First-principles data

Task: estimate the HSE06 result for Ni2Cu (space group C2/c).
Answer: calculated band gap 0.00 eV

Q: What does r²SCAN give for a (100)-oriented surface of HfGeTe (space group P4/nmm) (film thickness 3.8 Å)?
A: The calculated band gap is 0.00 eV.

Q: What does HSE06 give for the (001) surface of Ta2Nb2Ru (space group I4/mmm) (16.3 Å film)?
A: The calculated band gap is 0.00 eV.

Q: What does OFR2 give for ordered Ga0.25In0.75Sb0.75As0.25 (space group Pm)?
A: The calculated band gap is 0.00 eV.